DFT results

Within r²SCAN, Si-site Rh (Rh_Si) in nickel disilicide (NiSi₂) (No. 225) is found to have a Bader charge of Rh of -0.65 e, a magnetic moment of Rh of 0 μB, a relaxation volume of -3.8 Å³, a shortest Rh-Si distance of 2.52 Å and a shortest Rh-Ni distance of 2.58 Å.